Computed values

crystal	space group	system	theory	result
KNaSmTaO5	P4/nmm	-	r²SCAN	formation energy -3.0 eV/atom
bixbyite-type Fe2O3	-	at T = 600 K	r2SCAN+U	size of cubic forces relative to harmonic forces in per cent for classical thermal motion 21; percentage share of four-phonon interactions in the scattering of heat-conducting phonons 6; percent of lattice heat conduction due to interband phonon tunneling 28
tetragonal Tm2Ge2O7	-	-	r²SCAN	c_v at 298 K 0.343 J/(g K)
BaNiC2	Amm2	-	r²SCAN	mean optical dielectric constant 11.42
Mg3Te2Se	Cc	electrons as charge carriers	HSE06+SOC	maximum PF/τ at room temperature with a Seebeck coefficient of at least 100 μV/K in magnitude 1.8 ×10¹⁰ W/(m K² s); maximum PF/τ at 600 K with a Seebeck coefficient of at least 100 μV/K in magnitude 12 ×10¹⁰ W/(m K² s)
KAlTe2	I4/mcm	at T = 600 K	r2SCAN+rVV10	median velocity of phonons carrying heat along the worst-conducting direction 1.2 km s⁻¹; median phonon scattering time for heat-carrying modes in the direction of poorest heat conduction 5.8 ps
RuP3O9	P21/c	-	r2SCAN and HSE06	highest polar LO phonon frequency 1317 1/cm
RbLiS	P4/nmm	at 300 K	r²SCAN	phonon frequency below which 50% of the heat is carried 40 1/cm; phonon frequency below which 90% of the heat is carried 158 1/cm
Ag2CdSnS4	I-42m	holes	HSE06+SOC	maximum PF/τ at room temperature with a Seebeck coefficient of at least 100 μV/K in magnitude 10 ×10¹⁰ W/(m K² s)
RbCu3Se2	P-3m1	at T = 300 K	r2SCAN+rVV10	lattice thermal conductivity 1.4 W/m·K; monoisotopic lattice thermal conductivity 1.4 W/m·K; phonon thermal conductivity κ_ph in grains of size 100 nm 1.3 W/m·K; lattice component of thermal diffusivity 0.92 mm²/s; C_V/V 1.52 MJ/(m³ K); C_v-weighted anharmonic phonon linewidth as % of frequency 5.5
La2CoGeO6	P21/c	-	HSE06	electronic part of the relative permittivity (ε_el) 4.43; refractive index 2.10; birefringence 0.027; below-bandgap Fresnel reflectance 0.127; electronic polarizability α_e 15.3 Å³ per formula unit
Y3SbO7	P-1	at T = 300 K	r²SCAN	lattice thermal conductivity κ_L of an individual 100 nm crystallite along the a axis 2.9 W/m·K; lattice thermal conductivity along the b axis within a single 100 nm grain 2.7 W/m·K; lattice contribution to the thermal conductivity along c within one grain of size 100 nm 3.2 W/m·K
perovskite NdRhO3	Pnma	-	r²SCAN	highest polar LO phonon frequency 628 1/cm
CuPdO2	Pmna	at T = 300 K	r²SCAN	lattice thermal conductivity κ_L of an individual 100 nm crystallite along the a axis 23 W/m·K; lattice thermal conductivity along the b axis within a single 100 nm grain 23 W/m·K; lattice contribution to the thermal conductivity along c within one grain of size 100 nm 27 W/m·K
SrHfTe3	C2/m	at 300 K	r2SCAN+rVV10	lattice thermal conductivity 1.7 W/m·K; monoisotopic lattice thermal conductivity 1.7 W/m·K; phonon thermal conductivity κ_ph in grains of size 100 nm 1.2 W/m·K; lattice component of thermal diffusivity 1.5 mm²/s; C_V/V 1.11 MJ/(m³ K); C_v-weighted anharmonic phonon linewidth as % of frequency 2.3
Mg2TeS	R3m	electrons as charge carriers	HSE06+SOC	maximum power factor per unit relaxation time (PF/τ) at room temperature 2.0 ×10¹⁰ W/(m K² s); maximum power factor per unit relaxation time (PF/τ) at 600 K 5.6 ×10¹⁰ W/(m K² s); maximum power factor per unit relaxation time (PF/τ) at 900 K 12 ×10¹⁰ W/(m K² s)